Simulation summary

We ran PBEsol+SOC on CoIrNi2Cu2 [C2/m] and found that its net magnetic moment is 0.5 μB/atom.